Calculated properties

Mn2IrCo2PdGa2 in P-4m2 by r²SCAN → D(E) averaged from about 0.2 eV below to about 0.2 eV above EF 0.338 states/eV per atom, near-EF spin polarization 21.69 %, largest atomic spin magnetic moment 3.563 Bohr magnetons
Heusler Co2GaMn in Fm-3m, No. 225, (001)-plane biaxial strain: +2.4% by WC → D(E) averaged from about 0.2 eV below to about 0.2 eV above EF 0.607 states/eV per atom, average Fermi velocity 1.842 10⁵ m/s, near-EF spin polarization 71.61 %, largest atomic spin magnetic moment 2.617 Bohr magnetons [experimental value: unstrained Co2GaMn (L21, Fm-3m): ordered moment 3 μB (for Mn)]
tetragonal AuPdTi in I4mm, No. 107, -3% [110] uniaxial strain by LDA → D(E) averaged from about 0.2 eV below to about 0.2 eV above EF 0.539 states/eV per atom, average Fermi velocity 3.596 10⁵ m/s, strain energy per atom 12.61 meV atom⁻¹, σ (uniaxial, tension positive) -8.848 GPa
monoclinic Ge4NiPd5 in Pm, No. 6 by PBEsol → D(E) averaged from about 0.2 eV below to about 0.2 eV above EF 0.210 states/eV per atom
CoSe2 in C2/m, at 9 GPa by HSE06 → D(E) averaged from about 0.2 eV below to about 0.2 eV above EF 0.141 states/eV per atom
tetragonal ordered MgHf0.5Zr0.5CoGa in P-4m2, No. 115, constrained to the Mg2HfZrRh2Ga2 lattice by PBEsol+SOC → D(E) averaged from about 0.2 eV below to about 0.2 eV above EF 0.749 states/eV per atom, largest atomic spin magnetic moment 0.823 Bohr magnetons, maximum on-site orbital magnetic moment (absolute value) 0.075 Bohr magnetons
monoclinic CuTa2W5 in Pm, No. 6 by r²SCAN+SOC → D(E) averaged from about 0.2 eV below to about 0.2 eV above EF 0.543 states/eV per atom
tetragonal GeMgN4Si2 in I-4, No. 82 by LDA → D(E) averaged from about 0.2 eV below to about 0.2 eV above EF 0.078 states/eV per atom
Hf5AlRh4 in P4/mmm by LDA (VWN) → D(E) averaged from about 0.2 eV below to about 0.2 eV above EF 0.812 states/eV per atom
Cr2Pd2AgAu3 in Fmmm by rVV10 → D(E) averaged from about 0.2 eV below to about 0.2 eV above EF 0.570 states/eV per atom, near-EF spin polarization 78.44 %, largest atomic spin magnetic moment 3.626 Bohr magnetons
tetragonal Co8PtRh in P4/m, No. 83, (001)-plane biaxial strain: +3% by r²SCAN → D(E) averaged from about 0.2 eV below to about 0.2 eV above EF 0.862 states/eV per atom, near-EF spin polarization -68.34 %, largest atomic spin magnetic moment 2.000 Bohr magnetons, mean biaxial stress (tension positive) 3.112 GPa
monoclinic As2SbSc4Se in P2/m, No. 10, (001)-plane biaxial strain: +3.6% by LDA → D(E) averaged from about 0.2 eV below to about 0.2 eV above EF 0.342 states/eV per atom